{"compound": "Hg₅Ta", "space_group": "P4/mmm, No. 123", "method": "DFT-LDA", "density of states within about 0.2 eV of the Fermi level [states/eV per atom]": 0.616}
{"compound": "Na2AgPS4", "space_group": "I-4", "system": "on the lattice of Na2AgAsS4", "method": "HSE06 hybrid DFT", "theoretical smallest direct gap [eV]": 3.130}